Calculated properties

GaAs (F-43m), recoiling As atom, bonded to 4 Ga, 144-atom cell at 0 K, kicked about 3° off [-1-1-1], 3° from pointing at a bonded neighbour, on a line that passes 0.1 Å from the Ga atom 2.5 Å ahead, one trajectory after a recoil of 10.9 eV by r2SCAN molecular dynamics → residual As vacancy count 0.00, residual Ga vacancy count 1, final N_int + N_off-site + N_antisite 1, like-atom replacement count 0.00, distance between the initial and final positions of the primary knock-on atom (PKA) 0.2 Å